Simulation summary

Crystal & Space group & Case & Theory & Lowest r2SCAN phonon frequency among zone-center optical and cell-doubling modes [cm-1] \\
\hline
CsBaBi & Pnma & element: Ba & r2SCAN meta-GGA & 18 \\
NaScS$_2$ & R$\bar{3}$m & - & r2SCAN meta-GGA & 65 \\
Cs$_2$KIrBr$_6$ & Fm$\bar{3}$m & element: Cs & r2SCAN meta-GGA & 11 \\